Computed values

Crystal & Symmetry & System & Functional & Ionization potential (IP) [eV] \\
\hline
SnGeTe2 & Cm & (010) surface, 4.3 Å film & GGA-PBEsol & 4.50 \\
half-Heusler LiCdAs & F-43m & (110) face, film thickness 6.7 Å & PBEsol+D3(BJ) & 4.35 \\